DFT results

| crystal | system | functional | remark | result |
|---|---|---|---|---|
| N2H4* → NH2NH* + H* on Mo(110) precovered with 5.3 Cl/nm² | slab area 1.12 × 10⁻¹⁴ cm² per cell | harmonic transition-state theory on optB88-vdW//rev-vdW-DF2 | the same calculation in rev-vdW-DF2 missed its lab check on clean surfaces' barriers; the layer rearranges into a higher form than its reference, and a lower one may exist | log10 kf(200 °C) in s⁻¹ 7.0; log10 kf(300 °C) in s⁻¹ 8.1; log10 kf(400 °C) in s⁻¹ 8.8; log10(k_rev/s⁻¹) at 300 °C, per site at unit coverages -0.4 |
| reaction Ir(MeCp)(cod)* → Ir(cyclo[C(CH2)CHCHCHCH])(cod)* + H* on Ir(211) precovered with 7.7 NH per nm² | 1.82 nm² cell, cod: 1,5-cyclooctadiene | harmonic transition-state theory on optB88-vdW//rev-vdW-DF2 | the same calculation in rev-vdW-DF2 missed its lab check on clean surfaces' barriers; may be too fast, as any rise to the separated fragments isn't counted | log10 kf(200 °C) in s⁻¹ -1.8; log10 kf(300 °C) in s⁻¹ 0.7; log10 kf(400 °C) in s⁻¹ 2.5; log10 of the reactive uptake coefficient at 300 °C, excluding site blocking by the layer -6.5 |
| elementary step HCOOH* → HCO* + OH* over Rh(211) in the presence of 2.8 preadsorbed CH2CHCH2 species per nm² | slab area 1.07 × 10⁻¹⁴ cm² per cell | harmonic transition-state theory on optB88-vdW//rev-vdW-DF2 | the same calculation in rev-vdW-DF2 missed its lab check on clean surfaces' barriers; the layer rearranges into a higher form than its reference, and a lower one may exist | log10 kf(200 °C) in s⁻¹ 7.0; log10 kf(300 °C) in s⁻¹ 7.9; log10 kf(400 °C) in s⁻¹ 8.5 |
| the reaction Al(CH3CH(CH2)CH3)2(Cp)* → Al(CH3CH(CH2)CH3)(Cp)* + CH3CH(CH2)CH3* on Al-terminated NiAl(100) | - | harmonic transition-state theory on rev-vdW-DF2 | this method missed its lab check on barriers; a bond is so stretched that an adsorbate may be little more than its pieces; an adsorbate's ring lies on the surface, and has nearly left its metal | log10 kf(200 °C) in s⁻¹ 4.6; log10 kf(300 °C) in s⁻¹ 5.9; log10 kf(400 °C) in s⁻¹ 6.9 |
| reaction MoCl5* + H* -> MoCl4* + HCl* on silicon-terminated Mo3Si(110) precovered with 14.8 H/nm² | slab area 1.35 × 10⁻¹⁴ cm² per cell | harmonic transition-state theory on RPBE//rev-vdW-DF2 | the layer rearranges into a higher form than its reference, and a lower one may exist; only an estimate, as no saddle converged; may be too fast, as any rise to the separated fragments isn't counted | log10 of the forward rate coefficient in s⁻¹ per surface site at 200 °C, for unit coverages of the reactants 1.3; log10 of the forward rate coefficient in s⁻¹ per surface site at 300 °C, for unit coverages of the reactants 3.6; log10 of the forward rate coefficient in s⁻¹ per surface site at 400 °C, for unit coverages of the reactants 5.2 |
| reaction Ru(C2H5)Cp(CO)2* → Ru(C2H5)(CO)2* + (Cp)* on Ru(10-15) precovered with 11.8 H per nm² | slab area 1.69 × 10⁻¹⁴ cm² per cell | harmonic transition-state theory on RPBE//rev-vdW-DF2 | the barrier may be too high, as the path starts above the reactants' lowest state; DFT didn't follow the whole path; may be too fast, as any rise to the separated fragments isn't counted; the reactant is unbound in this method, so this means little | log10 kf(200 °C) in s⁻¹ 0.1; log10 kf(300 °C) in s⁻¹ 2.3; log10 kf(400 °C) in s⁻¹ 3.9 |
| elementary step CoH(PF3)* → Co(PF3)* + H* at the Co/Si-terminated (110) surface of CoSi2 | - | harmonic transition-state theory on optB88-vdW//rev-vdW-DF2 | the same calculation in rev-vdW-DF2 missed its lab check on barriers | log10 kf(200 °C) in s⁻¹ 12.7; log10 kf(300 °C) in s⁻¹ 12.8; log10 kf(400 °C) in s⁻¹ 12.8; log10(k_rev/s⁻¹) at 300 °C, per site at unit coverages 6.9 |
| reaction Hhfac* → hfac* + H* on Al/Cu-terminated θ-CuAl2(101) | Hhfac: hexafluoroacetylacetone (enol), hfac: hexafluoroacetylacetonate | harmonic transition-state theory on RPBE//rev-vdW-DF2 | the surface itself rearranges | log10 kf(200 °C) in s⁻¹ 4.1; log10 kf(300 °C) in s⁻¹ 5.6; log10 kf(400 °C) in s⁻¹ 6.7; log10(k_rev/s⁻¹) at 300 °C, per site at unit coverages 4.6; log10 of the reactive uptake coefficient per gas-surface collision at T = 300 °C -9.3 |
| the reaction Al(CH3CH(CH2)CH3)(acac)* → Al(CH3CH(CH2)CH3)* + acac* on Al-terminated Ni2Al3(10-11) | acac: acetylacetonate | harmonic transition-state theory on RPBE//rev-vdW-DF2 | - | log10 kf(200 °C) in s⁻¹ 4.6; log10 kf(300 °C) in s⁻¹ 6.3; log10 kf(400 °C) in s⁻¹ 7.4; log10(k_rev/s⁻¹) at 300 °C, per site at unit coverages 4.8 |
| reaction Ru(tmm)(CO)2* → Ru(tmm)(CO)* + CO* on Al/Ru-terminated RuAl(110) | tmm: trimethylenemethane | harmonic transition-state theory on rev-vdW-DF2 | this method missed its lab check on barriers | log10 kf(200 °C) in s⁻¹ 10.3; log10 kf(300 °C) in s⁻¹ 10.8; log10 kf(400 °C) in s⁻¹ 11.1; log10(k_rev/s⁻¹) at 300 °C, per site at unit coverages 7.2 |
| the reaction SiBr2Cl2* → SiBrCl2* + Br* on Mo/Si-terminated tetragonal MoSi2(110) | - | harmonic transition-state theory on optB88-vdW//rev-vdW-DF2 | the same calculation in rev-vdW-DF2 missed its lab check on barriers; the saddle has no imaginary mode on a rigid slab; the barrier may be too low, as DFT didn't follow the whole path | log10 kf(200 °C) in s⁻¹ 9.5; log10 kf(300 °C) in s⁻¹ 10.0; log10 kf(400 °C) in s⁻¹ 10.4; log10(k_rev/s⁻¹) at 300 °C, per site at unit coverages 5.4; log10 of the reactive uptake coefficient per gas-surface collision at T = 300 °C 0.0 |